Compound & Case & Functional & Remark & Electron affinity (EA) [eV] \\
\hline
HfZrS4 & nanosheet & MS2 & - & 5.2 \\
Sn2GeSe6 & nanosheet & GGA-PBEsol & - & 5.5 \\
ZrSe2 & nanosheet, uniaxial strain of +2.4% parallel to the shortest primitive vector & GGA-PBEsol & - & 5.2 \\
Bi3SbTe6 & nanosheet & GGA-PBEsol & - & 4.4 \\
WMoS4 & nanosheet, with the lattice vectors of WMoSe4 & PBE0@PBE & - & 4.1 \\
GeAsSe & sheet, +3% biaxial strain in its plane & HSE06+D3(BJ) & - & 3.8 \\
InS & sheet, -1.5% uniaxial strain in its plane, at right angles to a shortest lattice vector & HSE06@PBE & - & 4.4 \\
SnGeS4 & nanosheet & GGA-PBE & - & 5.6 \\
InGaSe2 & nanosheet, with the lattice vectors of InGaS2 & HSE06@PBE & doubtful & 3.6 \\
SiP & nanosheet, biaxial in-plane strain ε = -1% & GGA-PBEsol & - & 3.9 \\
BN & nanosheet & SCAN & - & 0.8 \\
RuTiCl6 & nanosheet & GGA-PBEsol & - & 5.0 \\
HfSnSSe3 & nanosheet, biaxial in-plane strain ε = +3% & r²SCAN & doubtful & 5.9 \\
Hf3ZrSe8 & nanosheet, +6% uniaxial strain along the shortest lattice vector, other dimensions fixed & HSE03 & - & 4.9 \\
Bi4S3Se3 & sheet & HSE & - & 5.1 \\
GeSb2Se4 & sheet & DFT-LDA & doubtful & 4.8 \\
Ga3TeSeS & sheet & DFT-LDA & - & 4.0 \\
GeSe & sheet, +1.5% uniaxial strain along a shortest lattice vector & revTPSS & - & 3.4 \\
In6TeSe3S2 & nanosheet & BLYP+D3 & doubtful & 4.5 \\
WMoTe4 & sheet, +1.6% biaxial strain in its plane & HSE06@PBE & doubtful: the k-points may have missed a band edge, or a crossing of bands & 3.6 \\
Ge4Te3S & sheet, +1.6% biaxial strain in its plane & PBE0@PBE & - & 3.0 \\
BiSbTe3 & sheet & WC & doubtful & 4.6 \\
PtO2 & sheet & GGA-PBEsol & - & 5.2 \\
WSeTe & nanosheet & GGA-PBE & doubtful & 3.9 \\
VOCl & nanosheet & r²SCAN & - & 5.5 \\
Sb2Se3 & nanosheet & GGA-PBE & - & 4.5 \\
Ge2SeTe & nanosheet, uniaxial ΔL/L_0 = -2% along the in-plane direction orthogonal to a shortest lattice vector & PBE0@PBE & - & 3.2 \\
ScGe2SbS5 & nanosheet, biaxial in-plane strain ε = -1% & GGA-PBEsol & doubtful & 5.6 \\
ZrSnS4 & nanosheet & GGA-PBE & - & 6.3 \\
SnGeSe2 & nanosheet & DFT-LDA & doubtful & 3.8 \\
HfSn3S8 & nanosheet, biaxial in-plane strain ε = +2% & r²SCAN & - & 5.9 \\
CdZnCl4 & sheet, +2.4% biaxial strain in its plane & HSE06@PBE & - & 3.7 \\